Calculated properties

Crystal; System; Functional; Remark; Change in the electron barrier on polarization switching (pointing away from the electrode minus toward it) [eV]
wurtzite-phase Al0.67Sc0.33N(0001) film with top and bottom VN(001) electrodes shorted together; single-domain film of 8 cation layers, zigzag-chain ordering of the minority cation, abrupt interfaces, rocksalt VN coherently strained to the film; LDA on r2SCAN+rVV10 geometries; "the same calculation in r2SCAN+rVV10 missed its lab check; sensitive to spin; includes any change in the interface's bonding"; 0.67
shorted capacitor of wurtzite Al0.67Sc0.33N (0001) on Pt(111) and under Nb-ended NbN(111); 8 cation planes thick, ordered alloy with zigzag chains of the rarer cation, fcc Pt and rock-salt NbN strained to fit the film, abrupt single-domain model, at the bottom electrode; LDA on r2SCAN+rVV10 geometries; "the same calculation in r2SCAN+rVV10 missed its lab check; the top electrode is strained by up to 5.0%; a band edge is near the Fermi level in r2SCAN+rVV10, so carriers may spill into the film; includes any change in the interface's bonding"; -0.59
Mo/o-Hf0.5Zr0.5O2/Mo stack in short circuit ((001)-oriented Pca2_1 film, (110)-oriented metal); 8 cation planes thick, ordered alloy, bcc Mo strained to fit the film, abrupt single-domain model, polarization counted from cubic fluorite, with Mo in place of all the outermost cations and 1 O added for each outermost cation at its top interface, at the top electrode; LDA on r2SCAN+rVV10 geometries; "the same calculation in r2SCAN+rVV10 missed its lab check; sensitive to spin; includes any change in the interface's bonding"; 0.36
TiN/o-ZrO2/TiN stack in short circuit ((001)-oriented Pca2_1 film, Ti-terminated (111) electrodes); 8 cation planes thick, rock-salt TiN strained to fit the film, abrupt single-domain model, polarization counted from cubic fluorite, with 1/2 O added for each outermost cation at its top interface, at the bottom electrode; LDA on r2SCAN+rVV10 geometries; "the same calculation in r2SCAN+rVV10 missed its lab check; a band edge is near the Fermi level in r2SCAN+rVV10, so carriers may spill into the film; electrons in the film probably pin an interface's barrier; includes any change in the interface's bonding"; 0.51
polar o-phase (Pca21) Hf0.5Zr0.5O2 (111) layer between two grounded Rh (111) contacts; 6 cation planes thick, ordered alloy, fcc Rh strained to fit the film, abrupt single-domain model, polarization counted from cubic fluorite, with 1 O added for each outermost cation at its top interface, at the bottom electrode; spin-polarized r2SCAN+rVV10 on geometries relaxed without spin; "the same calculation in r2SCAN+rVV10 missed its lab check; includes any change in the interface's bonding"; 0.01
TiN/o-Hf0.5Zr0.5O2/TiN stack in short circuit ((001)-oriented Pca2_1 film, Ti-terminated (111) electrodes); 8 cation planes thick, ordered alloy, rock-salt TiN strained to fit the film, abrupt single-domain model, polarization counted from cubic fluorite, with Sc in place of all the outermost cations and 1/2 O removed for each outermost cation at its top interface, at the bottom electrode; PBEsol with a finer k-mesh on r2SCAN+rVV10 geometries; "the same calculation in r2SCAN+rVV10 missed its lab check; a band edge may be pinned at the Fermi level; electrons in the film probably pin an interface's barrier; includes any change in the interface's bonding"; 0.40
shorted capacitor of polar (Pca21) ZrO2 (001) on Ti-ended TiN(111) and under Mo(110); 8 cation planes thick, rock-salt TiN and bcc Mo strained to fit the film, abrupt single-domain model, polarization counted from cubic fluorite, at the bottom electrode; spin-polarized r2SCAN+rVV10 on geometries relaxed without spin; "the same calculation in r2SCAN+rVV10 missed its lab check; a band edge is near the Fermi level in r2SCAN+rVV10, so carriers may spill into the film; electrons in the film probably pin an interface's barrier; includes any change in the interface's bonding"; 0.65
a shorted capacitor of polar (Pca21) Hf0.5Zr0.5O2 (001) between Ni(110) electrodes; 8 cation planes thick, ordered alloy, fcc Ni strained to fit the film, abrupt single-domain model, polarization counted from cubic fluorite; PBEsol on r2SCAN+rVV10 geometries; "the same calculation in r2SCAN+rVV10 missed its lab check; includes any change in the interface's bonding"; -0.88
W/o-HfO2/W stack in short circuit ((001)-oriented Pca2_1 film, (110)-oriented metal); 8 cation planes thick, bcc W strained to fit the film, abrupt single-domain model, polarization counted from cubic fluorite, with 1/2 O removed and 1/2 N added for each outermost cation at its top interface, at the bottom electrode; RPBE on r2SCAN+rVV10 geometries; "the same calculation in r2SCAN+rVV10 missed its lab check; includes any change in the interface's bonding"; -0.60
a shorted capacitor of tetragonal (P4mm) PbZr0.5Ti0.5O3 (001) between Pd(001) electrodes; 16 cation planes thick, ending in (Zr,Ti)O2 below and PbO above, ordered alloy, fcc Pd strained to fit the film, single domain, at the top electrode; spin-polarized r2SCAN+rVV10 on geometries relaxed without spin; "the same calculation in r2SCAN+rVV10 missed its lab check; sensitive to the k-mesh; sensitive to spin; an interface reacted; includes any change in the interface's bonding"; -0.27